Calculated properties

formula	symmetry	case	theory	me* [m_0]
HfSn3O8	P2/m	-1.2% biaxial strain in the (001) plane	GGA-PBEsol	0.26
KLaO6Zr2	I-42m, no. 121	(001) biaxial strain, ε = -2.4%	r2SCAN+rVV10	1.19